Cleavage through a sheet of Mo on Co sites in the (0001) plane of Co (P63/mmc) (4.78 Mo per nm² or 1 per 4 primitive cells of the plane, neutral cell, cut between atomic planes 1.98 Å apart) was studied in r2SCAN+rVV10 on rescaled PBEsol geometries (remark: the same calculation in PBEsol missed its lab check), where its change in relaxed cleavage energy per molybdenum atom (energy of segregation from the crystal to the cleaved surface, negative means embrittlement) equals 0.06 eV and its relative change in relaxed W_sep vs. the pure crystal equals 0.9 %.
Within rev-vdW-DF2, a 3-layer stack of H-MoTe2 in AbA BcB CaC stacking (stacking order: bottom → top, anions: uppercase) (remark: not checked against measurements) is found to have a cell parameter a (kept at the isolated-layer value) of 3.523 angstrom, an interlayer binding energy per interface of 22.73 meV/Å², a Δφ (electrostatic potential in vacuum, above minus below) of -117.1 mV and a P_2D (out of plane, positive upward) of -1.037 pC/m.
Ge on Al's site in alpha-Al2O3 (R-3c) (charge 0, spin 1/2, about C3 symmetry, nucleus: O with 4 Al at 1.84 to 1.99 Å, 4.18 Å from the atom with the most spin, mean of 3 alike) was studied in HSE06 (remark: this charge is never the stable one), where its ¹⁷O hyperfine coupling (A_xx + A_yy + A_zz)/3 equals -5.81 MHz, its anisotropic ¹⁷O hyperfine coupling constant b (A∥ = a + 2b) equals -0.83 MHz, its ¹⁷O nuclear quadrupole coupling e²Qq/h equals 2.21 MHz, its EFG asymmetry parameter η equals 0.76, its Voronoi atomic spin population ρ equals 0.005 electrons and its s-orbital spin population in the atom's PAW sphere equals 0.001 electrons.
Within r2SCAN+rVV10//rev-vdW-DF2, the reaction Al(Me-amd)(CH3)* → Al(CH3)* + Me-amd* on Al-terminated RuAl(100) (Me-amd: N,N'-dimethylacetamidinate) (remark: this method puts whole depositions too far uphill) is found to have a ΔE_r (each adsorbed species calculated separately) of 0.38 eV.
Within PBE0-D3(BJ)//ωB97X-D3(BJ), the appearance of Cl⁺ from gaseous WF5Cl under electron impact (co-products: WF5 + 2 e⁻) (remark: not checked against measurements) is found to have a minimum energy thermochemically required for the reaction at 0 K of 16.26 eV.
Within HSE06 (partly with r2SCAN force constants) + T-matrix and Boltzmann transport, an iridium-for-silicon substitution (Ir_Si) in 4H-SiC (4H polytype, Si(h) site, q = +1, no phonon-carrier scattering, defect concentration 1×10²⁰ cm⁻³, directionally averaged) (remark: the same calculation in r2SCAN missed its lab check on dopants that give free carriers; the defect's scattering is probably a little low; from a small supercell, whose images affect the defect strongly) is found to have a phonon heat conductivity at a temperature of 200 K of 191 W m-1 K-1, a phonon heat conductivity at a temperature of 400 K of 118 W m-1 K-1 and a phonon heat conductivity at a temperature of 600 K of 87.5 W m-1 K-1.
Within RPBE + defect scattering theory, interstitial C in CuAl2 (I4/mcm) (remark: not checked against measurements) is found to have a direction-averaged residual resistivity per atomic percent in the dilute limit of 8.75 μΩ cm per at.%.
An In atom (neighbours O at 2.11, 2.13, 2.20, 2.33 and 2.34 Å; H at 1.81 Å; nearest metal Ga at 2.97 Å; 1.81 Å from the defect) at an O vacancy holding two H (charge 0; as two H on metals; the missing O was bonded to 3 In and 1 Zn; nearest metals Zn at 2.1 Å, In at 2.2 Å, In at 2.3 Å, In at 2.5 Å and Zn at 3.1 Å) in amorphous indium gallium zinc oxide with an atomic ratio of In:Ga:Zn = 4:2:3 was studied in LAK ΔSCF on r2SCAN geometries (remark: not checked against measurements; a learned potential made the glass), where its In 3d chemical shift in binding energy, referenced to the average of all In sites in the defect-free film equals -0.08 eV.
gaseous Se2 (name: diselenium) was studied in PBE0-D3(BJ)//ωB97X-D3(BJ) (remark: not checked against measurements), where its vertical ionisation energy (VIE) equals 9.01 eV, its adiabatic ionization energy (AIE) equals 8.97 eV, its vertical first electron affinity equals 1.72 eV and its vertical detachment energy of the anion equals 1.96 eV.
Cl adatom on Si-terminated tetragonal MoSi2(112) was studied in rev-vdW-DF2, where its ΔZPVE on adsorption equals 0.03 eV, its q_ads (Bader) equals -0.74 e, its work function change upon adsorption at one adsorbate per 1.24 nm² equals 0.27 eV and its maximum harmonic vibrational wavenumber of the adsorbate equals 313 cm-1.
The etch step (*Ge)(*GeH)(*Si)Si(OH) + HF(g) + HF(g) → (*Ge)(*GeH)SiF(OH) + *SiH + HF(g) (HF breaking the Si-Si back bond, with a second HF as the proton's relay) on Si0.5Ge0.5(100) with Si–OH and Ge–H on every dimer, alternating between the two sides of the row (Si site with initial bond lengths Si–O 1.66 Å, Si–Si 2.36 Å, Si–Ge 2.40 and 2.47 Å, cleavage of the 2.36 Å bond, 1.22 nm² surface cell) was studied in r2SCAN+rVV10 (remark: one random arrangement of the alloy), where its change in outward dipole moment per cell after the reaction step and removal of any gaseous product, relative to the surface before the step equals -0.15 e Å.
the gas-phase dissociation Se(iPr)Cl → Se(iPr) + Cl was studied in r2SCAN-D4//ωB97X-D3(BJ) (remark: not checked against measurements), where its BDE at 0 K equals 2.73 eV.